Simulation summary

According to RPBE on r2SCAN geometries, dissolved Os in CoSi2 [Fm-3m] (rich limits set by the pure elements or spontaneous vacancies, ignoring other compounds) (remark: not checked against measurements) has a Q_int (equilibrium, Co-rich, from the most stable site) of 2.60 eV and a Q_int (equilibrium, Si-rich, from the most stable site) of 2.91 eV.

According to PBEsol on r2SCAN geometries, Fe in solid solution in Ta [Im-3m, cubic] (remark: the same calculation in r2SCAN missed its lab check) has a Q_int (equilibrium, from the most stable site) of 2.85 eV.

At the r2SCAN level, dissolved V in Nb2N [P-31m] (rich limits set by the pure elements or spontaneous vacancies, ignoring other compounds) (remark: not checked against measurements) shows a Q_int (equilibrium, Nb-rich, from the most stable site) of 5.82 eV and a Q_int (equilibrium, N-rich, from the most stable site) of 7.39 eV.

At the r2SCAN level, dissolved Li in MoP [P-6m2] (rich limits set by the pure elements or spontaneous vacancies, ignoring other compounds) (remark: not checked against measurements) shows a Q_int (equilibrium, Mo-rich, from the most stable site) of 3.00 eV and a Q_int (equilibrium, P-rich, from the most stable site) of 4.42 eV.

According to PBEsol on r2SCAN geometries, Ti in solid solution in TaN [P-62m, hexagonal] (rich limits from the elemental reference phases or the onset of spontaneous vacancy formation, neglecting secondary compound phases) (remark: not checked against measurements; may not be converged with the cell's size; this route is in doubt) has a Q_int (equilibrium, Ta-rich, from the most stable site) of 10.52 eV and a Q_int (equilibrium, N-rich, from the most stable site) of 13.21 eV.

At the r2SCAN level, Ti in solid solution in Nb4N3 [I4/mmm, tetragonal] (rich limits from the elemental reference phases or the onset of spontaneous vacancy formation, neglecting secondary compound phases) (remark: not checked against measurements) shows a Q_int (equilibrium, Nb-rich, from the most stable site) of 8.86 eV and a Q_int (equilibrium, N-rich, from the most stable site) of 10.49 eV.